DFT results

Formula; Space group; Case; Method; Remark; Result
ordered In0.5Ga0.5BAs2; P1, no. 1; +0.75% (001) biaxial strain; HSE06; -; computed minimum vertical band gap 0.860 eV
AgCu4Mg3Zn; Fmm2, no. 42; -; HSE06; doubtful: it includes the strain energy of another functional's geometry; formation enthalpy -0.05 eV atom⁻¹
EuIr2Sb2; I4/mmm, no. 139; -; HSE06; -; net spin moment 1.42 Bohr magnetons per atom
CrPSiO; Pmc21; -; HSE06; not the ground state; net spin moment 1.22 Bohr magnetons per atom
Co2FeNi6; C2/m, no. 12; -; HSE06; -; computed electronic band gap 0.00 eV
Cs2TlCrF6; Fm-3m; -; HSEsol; -; "Hill-averaged Poisson ratio 0.338; polycrystalline longitudinal sound velocity 3.308 km/s; S-wave velocity of the polycrystalline material 1.638 km/s; Debye temperature from elastic wave velocities 205.7 K"
TiSn3SSe7; P3m1; +1.5% biaxial strain in the (0001) plane, other dimensions held; PET-MAD-S 1.6+D3(BJ) (machine-learned potential); -; "strain energy E_s 5.011 meV atom⁻¹; ⟨σ_∥⟩ (tension positive) 2.084 GPa"
CuAlSSe; Pc, no. 7; P1 ordering, 50% unlike pairs; SevenNet-l3i5+D3(BJ) (machine-learned potential); -; incompressibility 77 GPa
RbGdSeS; P2/m; -; r2SCAN; -; "directional harmonic mean hole mass ⟨1/m_h*⟩⁻¹ 0.491 m0; shear modulus (VRH average) 25.52 GPa; modulus of elasticity (Hill average) 63.38 GPa; highest spin moment of any atom 7.010 μB; Hill-averaged Poisson ratio 0.242; polycrystalline longitudinal sound velocity 3.898 km/s"
TaFe3; Fm-3m, no. 225; -; OFR2; -; "density of states within about 0.4 eV of the Fermi energy 0.553 states/eV per atom; DOS spin polarization near E_F 11.05 %; highest spin moment of any atom 2.643 μB"
dizirconium silicide; I4/mcm, no. 140; -; revTPSS; -; density of states within about 0.2 eV of the Fermi energy 0.499 states/eV per atom
Mg6SnAl; P4/mmm, no. 123; -; r2SCAN; -; incompressibility 49 GPa
NaO2I; C2/c, no. 15; -; HSEsol; -; computed electronic band gap 1.92 eV
helium; Im-3m, no. 229; at 2 GPa; r2SCAN+D3(BJ); -; computed electronic band gap 19.53 eV
In2CaGe; Fm-3m, no. 225; -; PET-OMAD-S (machine-learned potential); -; formation enthalpy -0.14 eV atom⁻¹
LiNbIrAl; P-43m, no. 215; -; optPBE-vdW; -; formation enthalpy -0.38 eV atom⁻¹